- β-Ga2O3 [C2/m], Mg on Ga's site next to a vacancy of O, in its lowest form at each charge: HSE06 hybrid DFT (remark: not checked against measurements) lowest of the three principal elastic dipole components, charge -1, Fermi level pinned to the VBM (positive = lattice dilation) -6.9 eV, intermediate principal value of the force dipole tensor (elastic dipole, positive for dilation of the crystal) in the -1 charge state, E_F at the valence band top 1.6 eV, largest principal value of the elastic dipole tensor in charge state -1 with the Fermi level at the VBM (positive for lattice expansion) 3.1 eV
- cubic Sc2O3 [#206], pair made of O-site C and a missing O atom, lowest-energy state along the hop path: HSE06 hybrid DFT (remark: a rival form or path lies close; not checked against measurements) P_min (q = 0), lowest principal value of the elastic dipole tensor P_ij (P > 0 for expansion) -10.3 eV, second-largest principal component of the elastic dipole tensor for charge state 0 (positive if the defect expands the lattice) 1.8 eV, maximum eigenvalue of the elastic dipole tensor P_ij for q = 0 (positive = expansive) 7.0 eV
- 4H-SiC [#186], pair made of Si-site As and a missing C atom, energetically preferred configuration in each charge state: HSE06 hybrid DFT (remark: not checked against measurements) P_min (q = 0), lowest principal value of the elastic dipole tensor P_ij (P > 0 for expansion) -12.7 eV, second-largest principal component of the elastic dipole tensor for charge state 0 (positive if the defect expands the lattice) 4.3 eV, maximum eigenvalue of the elastic dipole tensor P_ij for q = 0 (positive = expansive) 13.3 eV
- Hf1 O4 Zr1 [#7], B at an interstitial site, alloy with ordered site occupancies, in the most stable geometry found along its diffusion pathway: HSE06 hybrid DFT (remark: a rival form or path lies close; not checked against measurements) lowest of the three principal elastic dipole components, charge +3, Fermi level pinned to the VBM (positive = lattice dilation) 1.6 eV, intermediate principal value of the force dipole tensor (elastic dipole, positive for dilation of the crystal) in the +3 charge state, E_F at the valence band top 13.7 eV, largest principal value of the elastic dipole tensor in charge state +3 with the Fermi level at the VBM (positive for lattice expansion) 20.9 eV
- monoclinic ZrO2 [#14], O-site S, energetically preferred configuration in each charge state: DD-r2SCAN (remark: not checked against measurements) lowest of the three principal elastic dipole components, charge +2, Fermi level pinned to the VBM (positive = lattice dilation) 3.9 eV, intermediate principal value of the force dipole tensor (elastic dipole, positive for dilation of the crystal) in the +2 charge state, E_F at the valence band top 10.1 eV, largest principal value of the elastic dipole tensor in charge state +2 with the Fermi level at the VBM (positive for lattice expansion) 18.2 eV
- corundum (Al2O3), Al-site Cu, energetically preferred configuration in each charge state: HSE06 hybrid DFT (remark: the supercell may bias an open shell's anisotropy; not checked against measurements) P_min (q = 0), lowest principal value of the elastic dipole tensor P_ij (P > 0 for expansion) 3.3 eV, second-largest principal component of the elastic dipole tensor for charge state 0 (positive if the defect expands the lattice) 3.7 eV, maximum eigenvalue of the elastic dipole tensor P_ij for q = 0 (positive = expansive) 3.7 eV
- diamond cubic Si [#227], In–vacancy pair, energetically preferred configuration in each charge state: r2SCAN meta-GGA lowest of the three principal elastic dipole components, charge +1, Fermi level pinned to the VBM (positive = lattice dilation) -14.3 eV, intermediate principal value of the force dipole tensor (elastic dipole, positive for dilation of the crystal) in the +1 charge state, E_F at the valence band top -2.9 eV, largest principal value of the elastic dipole tensor in charge state +1 with the Fermi level at the VBM (positive for lattice expansion) -2.9 eV
- baddeleyite-type HfO2, Hf-site Pd, energetically preferred configuration in each charge state: r2SCAN meta-GGA (remark: not checked against measurements) lowest of the three principal elastic dipole components, charge -2, Fermi level pinned to the VBM (positive = lattice dilation) 0.8 eV, intermediate principal value of the force dipole tensor (elastic dipole, positive for dilation of the crystal) in the -2 charge state, E_F at the valence band top 8.7 eV, largest principal value of the elastic dipole tensor in charge state -2 with the Fermi level at the VBM (positive for lattice expansion) 13.4 eV
- MnP-type NiSi [#62], Si-site N: RPBE (remark: not checked against measurements) lowest principal value of the force dipole tensor (positive when it dilates the crystal) -6.0 eV, intermediate eigenvalue of the elastic dipole tensor (positive for lattice expansion) -5.2 eV, maximum eigenvalue of the elastic dipole tensor P_ij (positive = expansive) -0.5 eV
- wurtzite GaN [P63mc], P on N's site next to interstitial N, in its lowest form at each charge: HSE06 hybrid DFT (remark: not checked against measurements) lowest of the three principal elastic dipole components, charge +1, Fermi level pinned to the VBM (positive = lattice dilation) 10.9 eV, intermediate principal value of the force dipole tensor (elastic dipole, positive for dilation of the crystal) in the +1 charge state, E_F at the valence band top 20.8 eV, largest principal value of the elastic dipole tensor in charge state +1 with the Fermi level at the VBM (positive for lattice expansion) 36.4 eV
- α-quartz SiO2 [#154], Si-site Cd, energetically preferred configuration in each charge state: HSE06 hybrid DFT (remark: a doubtful state; depends on the cell's size; not checked against measurements) P_min (q = 0), lowest principal value of the elastic dipole tensor P_ij (P > 0 for expansion) -21.3 eV, second-largest principal component of the elastic dipole tensor for charge state 0 (positive if the defect expands the lattice) 1.6 eV, maximum eigenvalue of the elastic dipole tensor P_ij for q = 0 (positive = expansive) 15.2 eV
- wurtzite AlN [P63mc], Mg on Al's site next to interstitial H, in its lowest form at each charge: HSEsol (remark: the pair may not be bound; not checked against measurements) lowest of the three principal elastic dipole components, charge -2, Fermi level pinned to the VBM (positive = lattice dilation) 1.2 eV, intermediate principal value of the force dipole tensor (elastic dipole, positive for dilation of the crystal) in the -2 charge state, E_F at the valence band top 18.6 eV, largest principal value of the elastic dipole tensor in charge state -2 with the Fermi level at the VBM (positive for lattice expansion) 19.3 eV
- Ga1 In1 O4 Zn1 [#10], Ga-site Fe, no cation disorder, lowest-energy defect geometry at each charge: r2SCAN meta-GGA (remark: the supercell may bias an open shell's anisotropy; not checked against measurements) lowest of the three principal elastic dipole components, charge +1, Fermi level pinned to the VBM (positive = lattice dilation) -0.2 eV, intermediate principal value of the force dipole tensor (elastic dipole, positive for dilation of the crystal) in the +1 charge state, E_F at the valence band top 0.9 eV, largest principal value of the elastic dipole tensor in charge state +1 with the Fermi level at the VBM (positive for lattice expansion) 2.0 eV
- ZB GaAs, pair made of As-site C and a missing As atom, energetically preferred configuration in each charge state: r2SCAN meta-GGA P_min (q = 0), lowest principal value of the elastic dipole tensor P_ij (P > 0 for expansion) -23.5 eV, second-largest principal component of the elastic dipole tensor for charge state 0 (positive if the defect expands the lattice) -14.0 eV, maximum eigenvalue of the elastic dipole tensor P_ij for q = 0 (positive = expansive) -10.0 eV
- α-quartz GeO2 [#152], pair made of O-site F and a missing Ge atom, energetically preferred configuration in each charge state: HSE06 hybrid DFT (remark: not checked against measurements) lowest of the three principal elastic dipole components, charge -1, Fermi level pinned to the VBM (positive = lattice dilation) -11.3 eV, intermediate principal value of the force dipole tensor (elastic dipole, positive for dilation of the crystal) in the -1 charge state, E_F at the valence band top -0.9 eV, largest principal value of the elastic dipole tensor in charge state -1 with the Fermi level at the VBM (positive for lattice expansion) 5.1 eV
- C [Fd-3m], N on C's site next to a vacancy of C, in the lowest form on its migration path: DFT (PBEsol) (remark: the same calculation in r2SCAN missed its lab check) P_min (q = 0), lowest principal value of the elastic dipole tensor P_ij (P > 0 for expansion) -11.5 eV, second-largest principal component of the elastic dipole tensor for charge state 0 (positive if the defect expands the lattice) -0.9 eV, maximum eigenvalue of the elastic dipole tensor P_ij for q = 0 (positive = expansive) 9.3 eV
- Al [#225], Si–vacancy pair, lowest-energy state along the hop path: RPBE (remark: a rival form or path lies close; the same calculation in PBEsol missed its lab check) lowest principal value of the force dipole tensor (positive when it dilates the crystal) -4.2 eV, intermediate eigenvalue of the elastic dipole tensor (positive for lattice expansion) -3.5 eV, maximum eigenvalue of the elastic dipole tensor P_ij (positive = expansive) -3.5 eV
- zinc-blende SiGe, Si-site Ta, alloy with ordered site occupancies, energetically preferred defect structure taken separately for each charge: HSE06 hybrid DFT (remark: not checked against measurements) P_min (q = 0), lowest principal value of the elastic dipole tensor P_ij (P > 0 for expansion) 4.9 eV, second-largest principal component of the elastic dipole tensor for charge state 0 (positive if the defect expands the lattice) 4.9 eV, maximum eigenvalue of the elastic dipole tensor P_ij for q = 0 (positive = expansive) 7.8 eV
- c-BN, native B interstitial, energetically preferred configuration in each charge state: DD-r2SCAN (remark: not checked against measurements) lowest of the three principal elastic dipole components, charge +1, Fermi level pinned to the VBM (positive = lattice dilation) 19.5 eV, intermediate principal value of the force dipole tensor (elastic dipole, positive for dilation of the crystal) in the +1 charge state, E_F at the valence band top 19.5 eV, largest principal value of the elastic dipole tensor in charge state +1 with the Fermi level at the VBM (positive for lattice expansion) 45.7 eV
- bixbyite Y2O3, Y-site Cu, energetically preferred configuration in each charge state: HSE06 hybrid DFT (remark: the supercell may bias an open shell's anisotropy; not checked against measurements) lowest of the three principal elastic dipole components, charge -1, Fermi level pinned to the VBM (positive = lattice dilation) -7.4 eV, intermediate principal value of the force dipole tensor (elastic dipole, positive for dilation of the crystal) in the -1 charge state, E_F at the valence band top -1.6 eV, largest principal value of the elastic dipole tensor in charge state -1 with the Fermi level at the VBM (positive for lattice expansion) 1.7 eV
- theta-CuAl2 [#140], Cu-site Ru: r2SCAN meta-GGA (remark: not checked against measurements) lowest principal value of the force dipole tensor (positive when it dilates the crystal) 2.1 eV, intermediate eigenvalue of the elastic dipole tensor (positive for lattice expansion) 2.9 eV, maximum eigenvalue of the elastic dipole tensor P_ij (positive = expansive) 2.9 eV
- Ta [Im-3m], Cu on Ta's site next to a vacancy of Ta, in the lowest form on its migration path: r2SCAN meta-GGA (remark: the same calculation in PBEsol missed its lab check) lowest principal value of the force dipole tensor (positive when it dilates the crystal) -18.2 eV, intermediate eigenvalue of the elastic dipole tensor (positive for lattice expansion) -18.2 eV, maximum eigenvalue of the elastic dipole tensor P_ij (positive = expansive) -17.3 eV
- L12 Al3Sc, Al-site Y: RPBE (remark: not checked against measurements) lowest principal value of the force dipole tensor (positive when it dilates the crystal) 10.5 eV, intermediate eigenvalue of the elastic dipole tensor (positive for lattice expansion) 11.3 eV, maximum eigenvalue of the elastic dipole tensor P_ij (positive = expansive) 11.3 eV
- A-La2O3, La-site Y, energetically preferred configuration in each charge state: HSEsol (remark: the supercell may bias an open shell's anisotropy; not checked against measurements) lowest of the three principal elastic dipole components, charge +1, Fermi level pinned to the VBM (positive = lattice dilation) -6.4 eV, intermediate principal value of the force dipole tensor (elastic dipole, positive for dilation of the crystal) in the +1 charge state, E_F at the valence band top -0.6 eV, largest principal value of the elastic dipole tensor in charge state +1 with the Fermi level at the VBM (positive for lattice expansion) -0.4 eV